{"compound": "monoclinic HfO2", "space_group": "#14", "system": "Lu(Hf)–Cu(i) complex, charge -2, atom: Lu with 7 O at 2.20 to 2.33 Å and 1 Cu at 2.60 Å, part of the defect", "method": "r2SCAN", "Bader charge of Lu (ground state) [e]": 2.14}